Computed values

formula	space group	system	theory	remark	result
V5S8	C2/m	Ga substituting for S (site 2 of 3), 12.5% Ga	DFT-LDA	-	mean density of states in a window of roughly ±0.4 eV centred on E<sub>F</sub> 0.653 states/eV per atom; spin polarization around the Fermi energy 11.08 %; total spin moment per cell 1.618 μ_B; largest local magnetic moment (spin contribution) 1.441 μ_B
UCd2O5	C2/c	neutral U interstitial, 32-atom cell	DFT (PBEsol)	-	maximum host-atom displacement 2.009 angstrom
monoclinic HfTe<sub>2</sub>Cl<sub>2</sub>	C2/m, monoclinic	-	DFT-LDA	-	mean density of states in a window of roughly ±0.4 eV centred on E<sub>F</sub> 0.189 states/eV per atom
PdPtNi3GeSi3	Pm	-	optB88-vdW	doubtful: it includes the strain energy of another functional's geometry	formation energy from the elements -0.3 eV/atom